First-principles data

- tetragonal ordered PbGe0.2Sn0.8 in I-4m2, at 4 GPa: PBEsol DOS near E_F (about ±0.2 eV) 0.181 states/eV per atom
- tetragonal Ni1 P2 Y1 in I-4m2: r2SCAN+rVV10 DOS near E_F (about ±0.2 eV) 0.308 states/eV per atom, mean Fermi speed 6.259 10⁵ m/s
- tetragonal ordered AlSb0.5As0.5 in P4/mmm, uniaxial strain ε = -1.2% along [110]: HSE06 DOS near E_F (about ±0.2 eV) 0.378 states/eV per atom, elastic strain energy 1.407 meV atom⁻¹, uniaxial stress (+ tensile, − compressive) -1.986 GPa
- hexagonal N2 P1 Sn1 Zr4 in P-6m2: AM05 DOS near E_F (about ±0.2 eV) 0.338 states/eV per atom
- tetragonal Al2 In1 Zn2 in I4/mmm: LDA DOS near E_F (about ±0.2 eV) 0.252 states/eV per atom
- monoclinic Al2 As1 B2 N2 Sb1 in Cm: PBEsol DOS near E_F (about ±0.2 eV) 0.046 states/eV per atom, Hill-averaged shear modulus G_H 83.80 GPa, aggregate Young's modulus Y (VRH) 207.7 GPa, VRH Poisson's ratio 0.239, longitudinal sound speed in the polycrystalline material 7.230 km s⁻¹, isotropic aggregate V_S 4.234 km s⁻¹
- cubic Cu1 Sn2 in Fm-3m, with the lattice vectors of PdSn2: LDA (remark: doubtful) DOS near E_F (about ±0.2 eV) 0.500 states/eV per atom, mean Fermi speed 10.82 10⁵ m/s
- cubic Ag1 Ga1 Mg1 Rh1 in F-43m: r2SCAN+SOC DOS near E_F (about ±0.2 eV) 0.436 states/eV per atom, mean Fermi speed 7.545 10⁵ m/s